First-principles data

formula	system	theory	remark	Mo 3d5/2 binding energy (referenced to the Fermi level, calibrated to one measured line) [eV]	Mo 3d5/2 CLS relative to the substrate component [eV]
half-monolayer (2×1) phase of O in triply coordinated sites on Mo(110)	surface Mo atom (bonded to H, O and 10 Mo, and to S of the adsorbate; 1.1 Å below the adsorbate-free surface's top heavy atom) beside reacted HexSH (split into C6H13S (on Mo) and H (on Mo)), coverage 0.89 per nm²	PBEsol ΔSCF on r2SCAN+rVV10 geometries	its lab check passed, but had no case like this; other products may be lower	228.09	0.20